| Crystal | Symmetry | Functional | Electronic density of states N(E$_F$) with SO coupling [per eV per atom] |
|---|---|---|---|
| ordered Ba$_{0.5}$Sr$_{0.5}$PtAs | P-3m1, trigonal | r2SCAN+rVV10 | 0.68 |
| Ca1 Rh4 Sn3 Sr2 | P-4m2, tetragonal | r2SCAN meta-GGA | 0.46 |
| Cs1 Pt1 Sn2 | Cmcm, orthorhombic | r2SCAN meta-GGA | 0.45 |
| Fe1 Pd2 Pt1 | P4/mmm, tetragonal | r2SCAN meta-GGA | 0.75 |